Compound & Case & Method & Remark & C_Q(¹¹⁵In) [MHz] & EFG asymmetry parameter η \\
\hline
In-Zn-O in the amorphous phase (In:Zn at. ratio 2:1) & In atom (bonded to 5 O; 3.88 Å from the defect) at an O vacancy holding two H (charge +2; as one H on metal and a hydroxyl; the missing O was bonded to 4 In; nearest metals In at 1.9 Å, In at 2.0 Å, In at 2.4 Å, In at 2.6 Å and In at 3.3 Å) & r²SCAN & such values missed their lab check, which had only other elements; a learned potential made the glass; includes a lasting rearrangement of the glass & 319 & 0.60 \\
In-Ga-O in the amorphous phase (In:Ga at. ratio 3:1) & In atom (neighbours O at 2.11, 2.13, 2.20, 2.30 and 2.38 Å; H at 1.81 Å; nearest metal In at 3.22 Å; 1.81 Å from the defect) at an O vacancy holding two H (charge 0; as two H on metals; the missing O was bonded to 4 In; nearest metals In at 2.2 Å, In at 2.2 Å, In at 2.2 Å, In at 2.4 Å and In at 3.7 Å) & HSE06 on r2SCAN geometries & such values missed their lab check, which had only other elements; a learned potential made the glass & -249 & 0.16 \\
In-Ga-O in the amorphous phase (In:Ga at. ratio 1:5) & In atom (bonded to 7 O; to 6 O without the defect; 3.41 Å from the defect) at an O vacancy with two H 3.9 and 4.1 Å away (charge 0; as two H on metals; the missing O was bonded to 3 Ga; the metals nearest to the vacant site are Ga at 2.1 Å, Ga at 2.1 Å, Ga at 2.8 Å, Ga at 2.9 Å and Ga at 2.9 Å) & r²SCAN & such values missed their lab check, which had only other elements; a learned potential made the glass; includes a lasting rearrangement of the glass; the sign means little, as η is near 1 & 183 & 0.97 \\
amorphous 1:1:4 indium-gallium-zinc oxide & In atom (with a share of the trapped electrons; neighbours O at 2.08, 2.09 and 2.12 Å; nearest metal In at 2.77 Å; 3.54 Å from the defect) at interstitial H (charge -1; as a hydroxyl; nearest metals Zn at 2.5 Å, Zn at 2.5 Å, In at 2.7 Å, Zn at 2.7 Å and Zn at 2.8 Å) & r²SCAN & such values missed their lab check, which had only other elements; a learned potential made the glass; metals trap two of the electrons, and in HSE06 such forms are almost never as stable as charge +1; includes a lasting rearrangement of the glass & -197 & 0.68 \\